formula, space group, system, method, remark, result
Zn2HgTe3, Cc, -, DFT-r2SCAN, -, a 7.658 Å; b lattice parameter 13.30 Å; unit-cell edge length c 7.652 Å
Al3Ga2In3As8, Cm, "neutral As-on-Al antisite (site 2 of 3), 48-atom cell, from the pure elements", mBEEF, doubtful: it includes the strain energy of another functional's geometry, energy of formation 2.49 eV
CdCu2SiS3Se, Cm, "Te substituting for S (site 1 of 2), 1 in 12", DFT-HSE06, -, energy of substitution 1.08 eV
B3 MgS, -, -, PBEsol+D3(BJ), -, calculated energy gap 3.43 eV